Simulation summary

| crystal | symmetry | theory | formation enthalpy [eV per atom] |
|---|---|---|---|
| Zr8H9 | F-43m | DFT-r2SCAN | -0.44 |
| ScPdB | F-43m | DFT-r2SCAN | -0.28 |
| RbLi2AsS4 | I-42m | r2SCAN+rVV10 | -0.99 |
| Na2LiBO3 | P-1 | DFT-r2SCAN | -2.24 |
| Fe5N4 | R3m | DFT-r2SCAN | 0.06 |
| Na2BaCdBi2 | Pmc21 | r2SCAN+rVV10 | -0.67 |
| ScSCl | P63mc | DFT-PBE | -1.99 |
| CsAlAs2S5 | C2 | r2SCAN+rVV10 | -0.78 |